First-principles data

[HSE06 hybrid DFT] TbSF (P4/nmm), S vacancy (remark: further charges may be stable; 4f levels left out): charge-state transition level (2+/1+) referenced to the VBM = 2.08 eV, charge-state transition level (2+/1+) under the CBM = 0.09 eV, charge-state transition level (1+/0) referenced to the VBM = 2.15 eV, donor ionization energy (1+/0) = 0.02 eV
[HSE06 hybrid DFT] O8RhSr4Ta(021) surface (#65), terminated by half a plane of Rh over O, from the bulk band edges: conduction band minimum below the vacuum level = 0.70 eV